First-principles data

Compound & Space group & System & Functional & Remark & Result & experiment \\
\hline
orthorhombic Mg2Bi3SbO12 & Cmm2 & - & r2SCAN meta-GGA & - & CBM effective mass 0.21 m_e & - \\
β-CsCl(001) surface & - & 10.3 Å film & DFT (PBE) & doubtful: it includes the strain energy of another functional's geometry & surface energy γ 0.08 J m⁻² & - \\
fcc Ti(110) surface & - & 22.9 Å film & PET-OMat-S (machine-learned potential) & - & surface energy γ 1.77 J m⁻² & Ti (P63/mmc): mean surface energy 1.7 J/m² \\
Ge2Sb2Te5 & Cm & Pb substituting for Sb (site 1 of 2), 1 in 8 & PET-MAD-S 1.6 (machine-learned potential) & - & energy of substitution -0.59 eV & - \\
monoclinic ordered Hf0.5Zr0.5Se2 & C2/m & nanosheet, 3 layers & PBE+D3(BJ) & - & cleavage energy Ecl 0.46 J m⁻² & - \\
L11 NiCu(11-20) surface & R-3m & 6.3 Å film & DFT (PBEsol) & - & magnetization M 0.21 Bohr magnetons per atom & - \\
monoclinic Ti2TaNbC4 & P2/m & - & AM05 & - & N(E) within ~0.4 eV of EF 0.320 states/eV per atom & - \\
CoSi2 & - & (111)-cut slab, about 12 Å thick, with Ti for the outermost Si & revPBE & doubtful & N(E) within ~0.2 eV of EF 0.772 states/eV per atom & - \\